Computed values

Compound  Space group  Case  Method  Remark  Result
trigonal TaNbC (11-20) surface  #156  6.2 Å thin film  MS-B86bl  doubtful: it includes the strain energy of another functional's geometry  E_surf 3.40 J m⁻²
rhombohedral NiSeS  #166  -  rVV10  -  calculated band gap 0.00 eV
Ti3TaCoAl5  P4mm  (110) surface, 5.9 Å film  HSE06  -  calculated band gap 0.00 eV
tetragonal MoPt3 (100) surface  #139  7.7 Å thin film  BLYP  -  work function Φ 5.02 eV
Be4CdZn3Te8  P3m1  neutral Te vacancy (site 6 of 8), 48-atom cell, from the pure elements  PBEsol  -  defect formation enthalpy ΔHf 1.13 eV
tetragonal Nb2MoNi  #123  titanium incorporated on the niobium sublattice (Ti(Nb)), substituted fraction x = 1/16  r²SCAN  -  density of states within about 0.4 eV of the Fermi energy 0.817 states/eV per atom
orthorhombic Ba4P2O (110) surface  #64  13.0 Å thin film  HISS+SOC  -  E_vac − E_CBM 1.20 eV
V4N3  -  (100)-oriented slab, approx. thickness 8 Å, Cr instead of the outermost V  r²SCAN  doubtful  total magnetic moment per atom 0.74 Bohr magnetons per atom
rhombohedral AgInSeTe (11-20) surface  #160  6.7 Å thin film  BEEF-vdW  -  calculated minimum direct energy gap 0.520 eV
W  Pm-3n  In substituting for W (12-fold site), 1 in 32  HISS  -  density of states within about 0.4 eV of the Fermi energy 0.352 states/eV per atom
tetragonal ordered Sr0.5Ca0.5O  #123  neutral calcium self-interstitial (Ca(i)), calculated in a cell of 32 atoms  PBEsol  doubtful  net μ_spin per cell 0.266 μ_B; largest on-site spin moment 0.046 μ_B
Mn3CuIn4  I4/mmm  -  r²SCAN  not the ground state; doubtful  formation energy from the elements 0.02 eV per atom
copper aluminate spinel  -  -  optB88-vdW  -  density of states within about 0.4 eV of the Fermi energy 0.499 states/eV per atom; near-EF spin polarization -63.36 %; largest on-site spin moment 0.615 μ_B
Pd20Te7  R-3  Co substituting for Pd (site 1 of 4), 1 in 20  PBEsol  -  density of states within about 0.4 eV of the Fermi energy 0.518 states/eV per atom; near-EF spin polarization -9.80 %; net μ_spin per cell 0.806 μ_B; largest on-site spin moment 0.753 μ_B
Y3Rh2Sn  -  (101)-oriented slab, roughly 10 angstroms thick, using the ordered phase's crystallographic axes, outermost rhodium atoms replaced by cobalt  BLYP  -  density of states within about 0.2 eV of the Fermi energy 0.671 states/eV per atom
monoclinic Y2Sc2AlN5  #12  -  LDA  doubtful: it includes the strain energy of another functional's geometry  formation energy from the elements -1.93 eV per atom